Computed values

When CsF6NaTc (P-31c, No. 163) is calculated with r2SCAN, the net magnetic moment μ is 0.33 μB/atom.

When C24H34Cl4N2O4Ti (P-1, No. 2) is calculated with r2SCAN+rVV10, the average volume per atom is 9.7 Å³ per atom.